PBEsol on rescaled r2SCAN geometries gives a self-supporting film (orientation (110), thickness 0.23 nm) of MoSi2 in I4/mmm (thickness of 1 atomic plane) a largest atomic moment, m_max of 1.63 μ_B, a min. on-site moment μ_min (negative if antiparallel to μ_max) of -0.03 μ_B and a Σμ_i over all atoms in the 3-atom cell of 1.57 μ_B.
PBEsol on rescaled r2SCAN geometries predicts that an isolated [110] nanowire with a diameter of 0.6 nm, made of Mo in Im-3m (periodic cell containing 8 atoms) (remark: functionals differ widely on its moments) has a largest atomic moment, m_max of 0.00 μ_B.
RPBE on rescaled r2SCAN geometries gives a self-supporting film (orientation (111), thickness 0.44 nm) of Rh in Fm-3m (2 ML thick) (remark: the relaxation wasn't fully converged) a largest atomic moment, m_max of 0.00 μ_B.
RPBE on rescaled PBEsol geometries predicts that a self-supporting film (orientation (11-20), thickness 0.74 nm) of Co in P6_3/mmc (6 ML thick) has a largest atomic moment, m_max of 1.91 μ_B, a min. on-site moment μ_min (negative if antiparallel to μ_max) of 1.66 μ_B and a Σμ_i over all atoms in the 12-atom cell of 21.08 μ_B.
r²SCAN gives an isolated [10-10] nanowire with a diameter of 0.86 nm, made of Ru in P6_3/mmc (periodic cell containing 20 atoms) (remark: magnetic here, unlike the bulk, perhaps spuriously; functionals differ widely on its moments; a lower magnetic state may have been missed) a largest atomic moment, m_max of 1.08 μ_B, a min. on-site moment μ_min (negative if antiparallel to μ_max) of -0.01 μ_B and a Σμ_i over all atoms in the 20-atom cell of 7.38 μ_B.
PBEsol on rescaled r2SCAN geometries predicts that an isolated [110] nanowire with a diameter of 1.2 nm, made of RuAl in Pm-3m (36 atoms per unit cell, composition Al18Ru18) (remark: functionals differ widely on its moments) has a largest atomic moment, m_max of 0.46 μ_B, a min. on-site moment μ_min (negative if antiparallel to μ_max) of -0.42 μ_B and a Σμ_i over all atoms in the 36-atom cell of 0.96 μ_B.
r²SCAN gives an isolated [100] nanowire with a diameter of 0.61 nm, made of NiSi2 in Fm-3m (12 atoms per unit cell, composition Ni4Si8) (remark: partly reconstructed from the ideal cut; magnetic here, unlike the bulk, perhaps spuriously; another spin state competes) a largest atomic moment, m_max of 0.06 μ_B, a min. on-site moment μ_min (negative if antiparallel to μ_max) of 0.00 μ_B and a Σμ_i over all atoms in the 12-atom cell of 0.22 μ_B.
r²SCAN gives an isolated [110] nanowire with a diameter of 1.65 nm, made of WSi2 in I4/mmm (72 atoms per unit cell, composition W24Si48) (remark: magnetic here, unlike the bulk, perhaps spuriously; functionals differ widely on its moments; its moments gain little, and may vanish with more k-points) a largest atomic moment, m_max of 0.28 μ_B, a min. on-site moment μ_min (negative if antiparallel to μ_max) of -0.01 μ_B and a Σμ_i over all atoms in the 72-atom cell of 1.20 μ_B.
RPBE on rescaled r2SCAN geometries predicts that a free-standing 0.46 nm diameter [100] nanowire of Al3Ti in I4/mmm (D022 structure, 4 atoms per repeat, as Al3Ti) (remark: functionals differ widely on its moments) has a largest atomic moment, m_max of 0.88 μ_B, a min. on-site moment μ_min (negative if antiparallel to μ_max) of -0.04 μ_B and a Σμ_i over all atoms in the 4-atom cell of 0.90 μ_B.
RPBE on rescaled r2SCAN geometries predicts that a self-supporting film (orientation (111), thickness 1.72 nm) of ZrN in Fm-3m (13-layer slab, Zr-terminated on both sides) (remark: functionals differ widely on its moments) has a largest atomic moment, m_max of 0.30 μ_B, a min. on-site moment μ_min (negative if antiparallel to μ_max) of -0.04 μ_B and a Σμ_i over all atoms in the 13-atom cell of 0.56 μ_B.
r²SCAN gives a free-standing 1.31 nm thick (100) film of CoSi in P213 (24 atomic layers, both faces Co/Si-terminated and cut 0.87 Å above the next Co/Si layer) (remark: magnetic here, unlike the bulk, perhaps spuriously; functionals differ widely on its moments) a largest atomic moment, m_max of 0.86 μ_B, a min. on-site moment μ_min (negative if antiparallel to μ_max) of -0.86 μ_B and a Σμ_i over all atoms in the 24-atom cell of 0.00 μ_B.
PBEsol on rescaled r2SCAN geometries gives an isolated [2-1-10] nanowire with a diameter of 0.43 nm, made of TaN in P-6m2 (4 atoms per unit cell, composition Ta2N2) a largest atomic moment, m_max of 0.16 μ_B, a min. on-site moment μ_min (negative if antiparallel to μ_max) of -0.07 μ_B and a Σμ_i over all atoms in the 4-atom cell of 0.07 μ_B.
r²SCAN gives an isolated [110] nanowire with a diameter of 0.45 nm, made of Ir in Fm-3m (periodic cell containing 3 atoms) (remark: the relaxation wasn't fully converged; magnetic here, unlike the bulk, perhaps spuriously; functionals differ widely on its moments; a lower magnetic state may have been missed) a largest atomic moment, m_max of 0.78 μ_B, a min. on-site moment μ_min (negative if antiparallel to μ_max) of 0.42 μ_B and a Σμ_i over all atoms in the 3-atom cell of 1.62 μ_B.
r²SCAN gives a self-supporting film (orientation (100), thickness 1.95 nm) of IrAl in Pm-3m (13-layer slab, Al-terminated on both sides) (remark: the relaxation wasn't fully converged; magnetic here, unlike the bulk, perhaps spuriously) a largest atomic moment, m_max of 0.20 μ_B, a min. on-site moment μ_min (negative if antiparallel to μ_max) of 0.00 μ_B and a Σμ_i over all atoms in the 13-atom cell of 0.86 μ_B.
r²SCAN predicts that a free-standing 0.41 nm diameter [110] nanowire of TaP in I41md (4 atoms per repeat, as Ta2P2) (remark: magnetic here, unlike the bulk, perhaps spuriously) has a largest atomic moment, m_max of 0.70 μ_B, a min. on-site moment μ_min (negative if antiparallel to μ_max) of -0.70 μ_B and a Σμ_i over all atoms in the 4-atom cell of 0.00 μ_B.
r²SCAN predicts that an isolated [010] nanowire with a diameter of 0.74 nm, made of IrSi in Pnma (10 atoms per unit cell, composition Ir5Si5) (remark: magnetic here, unlike the bulk, perhaps spuriously; functionals differ widely on its moments; its moments gain little, and may vanish with more k-points) has a largest atomic moment, m_max of 0.34 μ_B, a min. on-site moment μ_min (negative if antiparallel to μ_max) of -0.03 μ_B and a Σμ_i over all atoms in the 10-atom cell of 0.63 μ_B.
PBEsol on rescaled r2SCAN geometries gives an isolated [2-1-10] nanowire with a diameter of 1.54 nm, made of WC in P-6m2 (52 atoms per unit cell, composition W26C26) (remark: functionals differ widely on its moments; its moments gain little, and may vanish with more k-points) a largest atomic moment, m_max of 0.00 μ_B.
r²SCAN gives a free-standing 0.67 nm thick (111) film of Nb in Im-3m (7 atomic layers) (remark: magnetic here, unlike the bulk, perhaps spuriously; functionals differ widely on its moments) a largest atomic moment, m_max of 0.50 μ_B, a min. on-site moment μ_min (negative if antiparallel to μ_max) of -0.49 μ_B and a Σμ_i over all atoms in the 7-atom cell of 0.01 μ_B.
r²SCAN predicts that cleavage on the (110) plane of TaC in Fm-3m (cut between atomic planes 1.58 Å apart, with Ta and C outermost on both sides) (remark: r2SCAN probably overstates the clean faces' magnetism) has a largest magnetic moment on any atom after rigid separation by 3.6 Å of 0.14 μ_B and a maximum atomic moment m_max in the large-separation limit of rigid cleavage of 0.19 μ_B.
r²SCAN predicts that a free-standing 0.78 nm diameter [110] nanowire of NbP in I41md (14 atoms per repeat, as Nb7P7) (remark: magnetic here, unlike the bulk, perhaps spuriously) has a largest atomic moment, m_max of 0.47 μ_B, a min. on-site moment μ_min (negative if antiparallel to μ_max) of -0.05 μ_B and a Σμ_i over all atoms in the 14-atom cell of 1.38 μ_B.
PBEsol gives a free-standing 1.74 nm diameter [100] nanowire of CoAl in Pm-3m (60 atoms per repeat, as Al30Co30) a largest atomic moment, m_max of 1.32 μ_B, a min. on-site moment μ_min (negative if antiparallel to μ_max) of -1.32 μ_B and a Σμ_i over all atoms in the 60-atom cell of 0.00 μ_B.
RPBE on rescaled r2SCAN geometries predicts that an isolated [100] nanowire with a diameter of 0.76 nm, made of TiSi in Pnma (20 atoms per unit cell, composition Ti10Si10) (remark: functionals differ widely on its moments) has a largest atomic moment, m_max of 0.48 μ_B, a min. on-site moment μ_min (negative if antiparallel to μ_max) of -0.04 μ_B and a Σμ_i over all atoms in the 20-atom cell of 1.73 μ_B.
r²SCAN predicts that a self-supporting film (orientation (111), thickness 1.1 nm) of TiN in Fm-3m (9-layer slab, Ti-terminated on both sides) (remark: magnetic here, unlike the bulk, perhaps spuriously) has a largest atomic moment, m_max of 0.62 μ_B, a min. on-site moment μ_min (negative if antiparallel to μ_max) of -0.15 μ_B and a Σμ_i over all atoms in the 9-atom cell of 1.26 μ_B.
RPBE on rescaled r2SCAN geometries predicts that an isolated [2-1-10] nanowire with a diameter of 0.96 nm, made of Os in P6_3/mmc (periodic cell containing 14 atoms) (remark: functionals differ widely on its moments) has a largest atomic moment, m_max of 0.00 μ_B.
r²SCAN gives cleavage through a sheet of Nb on Cu sites in the (111) plane of Cu in Fm-3m (4.52 Nb per nm² or 1 per 4 primitive cells of the plane, neutral cell, cut between atomic planes 2.06 Å apart) a largest magnetic moment on any atom after rigid separation by 0.25 Å of 0.56 μ_B, a largest magnetic moment on any atom after rigid separation by 0.45 Å of 0.58 μ_B, a largest magnetic moment on any atom after rigid separation by 0.5 Å of 0.59 μ_B, a largest magnetic moment on any atom after rigid separation by 0.65 Å of 0.59 μ_B, a largest magnetic moment on any atom after rigid separation by 0.9 Å of 0.58 μ_B and a largest magnetic moment on any atom after rigid separation by 1.4 Å of 0.56 μ_B.
r2SCAN on rescaled PBEsol geometries gives a free-standing 0.64 nm diameter [110] nanowire of Pt in Fm-3m (6 atoms per repeat) a largest atomic moment, m_max of 0.54 μ_B, a min. on-site moment μ_min (negative if antiparallel to μ_max) of 0.48 μ_B and a Σμ_i over all atoms in the 6-atom cell of 3.06 μ_B.
RPBE on rescaled r2SCAN geometries predicts that an isolated [100] nanowire with a diameter of 0.55 nm, made of TiSi2 in Cmcm (6 atoms per unit cell, composition Ti2Si4) has a largest atomic moment, m_max of 0.32 μ_B, a min. on-site moment μ_min (negative if antiparallel to μ_max) of -0.01 μ_B and a Σμ_i over all atoms in the 6-atom cell of 0.52 μ_B.
RPBE on rescaled r2SCAN geometries predicts that an isolated [111] nanowire with a diameter of 0.42 nm, made of Mo3Al in Pm-3n (8 atoms per unit cell, composition Al2Mo6) (remark: partly reconstructed from the ideal cut; functionals differ widely on its moments; its moments gain little, and may vanish with more k-points) has a largest atomic moment, m_max of 0.26 μ_B, a min. on-site moment μ_min (negative if antiparallel to μ_max) of -0.15 μ_B and a Σμ_i over all atoms in the 8-atom cell of 0.03 μ_B.
r²SCAN gives an isolated [0001] nanowire with a diameter of 0.48 nm, made of VSi2 in P6_222 (9 atoms per unit cell, composition V3Si6) (remark: partly reconstructed from the ideal cut; magnetic here, unlike the bulk, perhaps spuriously; functionals differ widely on its moments; a lower magnetic state may have been missed) a largest atomic moment, m_max of 1.91 μ_B, a min. on-site moment μ_min (negative if antiparallel to μ_max) of -0.93 μ_B and a Σμ_i over all atoms in the 9-atom cell of 0.16 μ_B.
r²SCAN predicts that a self-supporting film (orientation (010), thickness 0.18 nm) of Ni2Si in Pnma (thickness of 1 atomic plane) (remark: magnetic here, unlike the bulk, perhaps spuriously) has a largest atomic moment, m_max of 0.80 μ_B, a min. on-site moment μ_min (negative if antiparallel to μ_max) of -0.06 μ_B and a Σμ_i over all atoms in the 6-atom cell of 1.44 μ_B.
RPBE on rescaled r2SCAN geometries predicts that an isolated [100] nanowire with a diameter of 1.04 nm, made of CoSi2 in Fm-3m (36 atoms per unit cell, composition Co12Si24) has a largest atomic moment, m_max of 1.02 μ_B, a min. on-site moment μ_min (negative if antiparallel to μ_max) of -0.03 μ_B and a Σμ_i over all atoms in the 36-atom cell of 3.00 μ_B.